{"formula": "BiCd2Tl6Sb", "sg": "Pm", "xc": "rMS-RPBEl", "remark": "doubtful: it includes the strain energy of another functional's geometry", "alloy formation enthalpy from the P21/m parent compounds Tl3CdBi and Tl3CdSb [meV per atom]": 1.401}